Computed values

BaCaCdSb2 (Cmc21)
functional: r2SCAN
volume: 33.5 Å³ per atom

HSSeV (Pm, no. 6)
functional: rev-vdW-DF2
volume: 14.1 Å³ per atom

C4Hf8N (R-3m, no. 166)
functional: HSE06
volume: 15.0 Å³ per atom

CePdP (P63/mmc)
functional: PBEsol
volume: 19.3 Å³ per atom

pseudobrookite Ga2O5Ti
functional: PBEsol
volume: 11.1 Å³ per atom

AgCuSe4ZnZr (C2, no. 5)
functional: PBEsol
volume: 23.9 Å³ per atom

Ag2Al2Ba (I4/mmm, no. 139)
functional: MACE-MPA-0 (machine-learned potential)
volume: 24.2 Å³ per atom

FeIrTa5V (Pmm2, no. 25)
functional: r2SCAN
volume: 16.0 Å³ per atom

HfMg3MnN6Ti (C2, no. 5)
functional: LAK
volume: 10.2 Å³ per atom

PbSeSnTe (I-4m2, no. 119)
functional: PBEsol
volume: 29.8 Å³ per atom

F6K2LiRh (Fm-3m, no. 225)
functional: HSE06
volume: 13.2 Å³ per atom

AgCu4In3Pd2Sn2 (Cm, no. 8)
functional: r2SCAN
volume: 19.1 Å³ per atom